Calculated properties

RPBE run on tetragonal KPtIn₃ (#107) (remark: +0.11 eV on another face) finished: adsorption energy of H by RPBE = -0.15 eV
vdW-DF3-opt2 run on monoclinic TaTeS (#10) finished: net magnetic moment = 0.00 μB per atom
r²SCAN run on tetragonal Sr₂FePdO₆ (#87) finished: volume = 11.7 Å³ per atom
r²SCAN run on tetragonal Cu₄Hg₈Ga₃TaS₁₆ (#82) finished: volume = 22.3 Å³ per atom
r²SCAN run on tetragonal Sr₂TiPt₇As₃ (#119) finished: formation energy = -0.91 eV per atom
r2SCAN+U, at the ground state's structure run on monoclinic KGd(CO₃)₂ (#15) finished: estimated depth of Ce³⁺'s 5d level below the conduction band = 0.53 eV
r²SCAN run on HfNi2Si2 (I4/mmm) finished: elongation of the equilibrium shape = 1, flatness of the equilibrium shape = 1.27, mean surface energy of the equilibrium shape = 1.931 J/m², formation energy of a 5 nm particle = -0.565 eV per atom, sphericity of the equilibrium shape = 0.92
r²SCAN run on monoclinic LiErW₂O₈ (#13) finished: density = 7.74 g/cm³, energy above competing phases = -21 meV/atom